- pair of neutral Cr and Pd atoms in vacuum, lowest electronic state found, spin-unrestricted: scalar-relativistic r2SCAN expectation value of S² (0.6 Å apart) 2.02, expectation value of S² (0.7 Å apart) 6.03, expectation value of S² (0.8 Å apart) 6.05, expectation value of S² (0.9 Å apart) 6.06, expectation value of S² (1 Å apart) 6.08, expectation value of S² (1.1 Å apart) 2.30